Compound  Case  Functional  Remark  Enthalpy at 298 K relative to the separated reactants [kJ/mol]
reaction intermediate of Mo(CH2CHCH2)4 + AlH3 → MoH(CH2CHCH2)3 + AlH2(CH2CHCH2) (ligand exchange, gas phase)  singlet state, old and new bonds both present  r2SCAN-D4//ωB97X-D3(BJ)  not checked against measurements  -83.2
gas-phase GaF3···SiH2I2 adduct formed prior to ligand exchange to GaF2I and SiH2FI  in the singlet electronic state  ωB97M-V//ωB97X-D3(BJ)  not checked against measurements  -60.8
gas-phase intermediate of the ligand exchange NbBr5 + Al(N(CH3)2)3 → Nb(N(CH3)2)Br4 + Al(N(CH3)2)2Br  singlet state, old and new bonds both present  PBE0-D3(BJ)//ωB97X-D3(BJ)  not checked against measurements  -130.4
reaction intermediate of Mo(CH2CHCH2)4 + AlCl3 → Mo(CH2CHCH2)3Cl + Al(CH2CHCH2)Cl2 (ligand exchange, gas phase)  singlet state, old and new bonds both present  r2SCAN-D4//ωB97X-D3(BJ)  not checked against measurements  -28.3
reactant complex of the gas-phase abstraction Al(CH3CH(CH3)O)(CH3)2 + Br → Al(CH3CH(CH2)O)(CH3)2 + HBr  in the doublet electronic state  r2SCAN-D4//ωB97X-D3(BJ)  not checked against measurements  -153.5
intermediate of the gas-phase ligand exchange Nb(N(CH3)2)5 + AlH(CH3)2 → NbH(N(CH3)2)4 + Al(N(CH3)2)(CH3)2  singlet state, old and new bonds both present  PW6B95-D3(BJ)//ωB97X-D3(BJ)  not checked against measurements  -149.3
the reactant complex of the gas-phase ligand exchange TaH3I2 + AlH3 → TaH4I + AlH2I  singlet  PBE0-D3(BJ)//ωB97X-D3(BJ)  not checked against measurements  -198.1
reactant complex of the gas-phase oxidative addition Ru(chd)(CO)2 + PH3 → RuH(PH2)(chd)(CO)2  singlet; chd: 1,3-cyclohexadiene  r2SCAN-D4//ωB97X-D3(BJ)  not checked against measurements  -150.1
reactant-complex minimum on the gas-phase potential energy surface for the oxidative addition Mo(CO)5 + H2S → MoH(SH)(CO)5  in the singlet electronic state  PW6B95-D3(BJ)//ωB97X-D3(BJ)  not checked against measurements  -95.0
the reactant complex of the gas-phase reaction MoCp2 + cyclo[NHSiH2NHSiH2] → MoH(cyclo[NSiH2NHSiH2])Cp2  triplet; second reactant: a molecular model of a silazane ring of two Si; surface modeled: silicon nitride  PBE0-D3(BJ)//ωB97X-D3(BJ)  not checked against measurements; a structure keeps a stray imaginary mode  -22.7
gas-phase adduct of Ga(CH3)3 with PH3 preceding protonolysis to Ga(CH3)2(PH2) and CH4  in the singlet electronic state  PBE0-D3(BJ)//ωB97X-D3(BJ)  not checked against measurements  -35.4
product complex of the gas-phase protolysis TaCp(CO)4 + HBr → TaBr(CO)4 + CpH  in the singlet electronic state  ωB97M-V//ωB97X-D3(BJ)  not checked against measurements  35.9
product complex of the gas-phase abstraction Al(N(CH3)2)3 + O → Al(CH3NCH2)(N(CH3)2)2 + OH  triplet state  r2SCAN-D4//ωB97X-D3(BJ)  not checked against measurements  -403.4
reactant-complex minimum on the gas-phase potential energy surface for the oxidative addition RhH(PF3)3 + HI → RhH2I(PF3)3  in the singlet electronic state  PW6B95-D3(BJ)//ωB97X-D3(BJ)  not checked against measurements  -38.8
product complex of the gas-phase ligand exchange Sb(N(CH3)2)3 + BH3 → SbH(N(CH3)2)2 + BH2N(CH3)2  in the singlet electronic state  ωB97M-V//ωB97X-D3(BJ)  not checked against measurements  -221.1
intermediate of the gas-phase reaction RuCp2 + Si(OCH3)(OSiH3)3 → Ru(CH3O)Cp + Si(OSiH3)3(cyclo[CHCHCHCHCH])  singlet, with both the old and the new bonds; second reactant: a molecular model of a methoxy group; surface modeled: silica  ωB97M-V//ωB97X-D3(BJ)  not checked against measurements  206.6
post-reactive complex in the gas-phase abstraction reaction of NiCl2 with SiCl3 to give NiCl and SiCl4  in the doublet electronic state  ωB97M-V//ωB97X-D3(BJ)  not checked against measurements  -191.7
the reactant complex of the gas-phase ligand exchange Ru(EtCp)(dmpd) + AlCl3 → Ru(dmpd)Cl + Al(EtCp)Cl2  singlet; dmpd: 2,4-dimethylpentadienyl  r2SCAN-D4//ωB97X-D3(BJ)  not checked against measurements  -121.5
reactant complex of the gas-phase reaction HfCp2Cl2 + SiH(OSiH3)3 → HfHCpCl2 + Si(OSiH3)3(cyclo[CHCHCHCHCH])  singlet; second reactant: a molecular model of a hydride; surface modeled: silica  r2SCAN-D4//ωB97X-D3(BJ)  not checked against measurements  -23.2
reactant-complex minimum on the gas-phase potential energy surface for the oxidative addition PtCl2(CO) + Cl2 → PtCl4(CO)  in the singlet electronic state  r2SCAN-D4//ωB97X-D3(BJ)  not checked against measurements  -76.2
the product complex of the gas-phase ligand exchange Ga(CH3)3 + Al(N(CH3)2)3 → Ga(N(CH3)2)(CH3)2 + Al(N(CH3)2)2(CH3)  singlet  PW6B95-D3(BJ)//ωB97X-D3(BJ)  not checked against measurements  -189.3
the reactant complex of the gas-phase oxidative addition Mo(C6H6)(CO)2 + SiH2Cl2 → Mo(SiH2Cl)(C6H6)Cl(CO)2  singlet  r2SCAN-D4//ωB97X-D3(BJ)  not checked against measurements  -166.5
gas-phase WH2(O)Cl2···AlH3 adduct formed prior to ligand exchange to WH3(O)Cl and AlH2Cl  in the singlet electronic state  r2SCAN-D4//ωB97X-D3(BJ)  not checked against measurements  -136.6
the reactant complex of the gas-phase ligand exchange W(CH3)3Br2 + Al(CH3)3 → W(CH3)4Br + Al(CH3)2Br  doublet  PW6B95-D3(BJ)//ωB97X-D3(BJ)  not checked against measurements; strong spin-orbit coupling is left out  -42.0
the product complex of the gas-phase ligand exchange InF3 + GeH4 → InHF2 + GeH3F  singlet  ωB97M-V//ωB97X-D3(BJ)  not checked against measurements  -116.9
gas-phase complex formed between IrCl3 and (CH3)3CNH2 before protolysis releases HCl and leaves Ir((CH3)3CNH)Cl2  triplet state  PW6B95-D3(BJ)//ωB97X-D3(BJ)  not checked against measurements; strong spin-orbit coupling is left out  -185.0
reaction intermediate of AlF3 + In(CH3)3 → Al(CH3)F2 + In(CH3)2F (ligand exchange, gas phase)  singlet state, old and new bonds both present  ωB97M-V//ωB97X-D3(BJ)  not checked against measurements  -131.2
reactant complex of the gas-phase ligand exchange Rh(EtCp)(cod) + AlH3 → RhH(cod) + AlH2(EtCp)  singlet; cod: 1,5-cyclooctadiene  r2SCAN-D4//ωB97X-D3(BJ)  not checked against measurements  -51.8
intermediate of the gas-phase ligand exchange Ru(acac)3 + BH3 → RuH(acac)2 + BH2OC(CH3)(CHC(CH3)(O))  doublet, with both the old and the new bonds; acac: acetylacetonate  ωB97M-V//ωB97X-D3(BJ)  not checked against measurements  -66.9
post-reaction adduct of the gas-phase exchange reaction YCl3 + Al(N(CH3)2)3 → Y(N(CH3)2)Cl2 + Al(N(CH3)2)2Cl  in the singlet electronic state  ωB97M-V//ωB97X-D3(BJ)  not checked against measurements  -229.6
reactant complex of the gas-phase ligand exchange Ti(N(CH3)2)2Cl2 + Zn(C2H5)2 → Ti(N(CH3)2)2(C2H5)Cl + Zn(C2H5)Cl  in the singlet electronic state  PBE0-D3(BJ)//ωB97X-D3(BJ)  not checked against measurements  -28.9
reactant-complex minimum on the gas-phase potential energy surface for the oxidative addition Ru(CH2CHCH2)2 + CH3CH2I → Ru(CH2CHCH2)2(C2H5)I  in the singlet electronic state  r2SCAN-D4//ωB97X-D3(BJ)  not checked against measurements  -79.9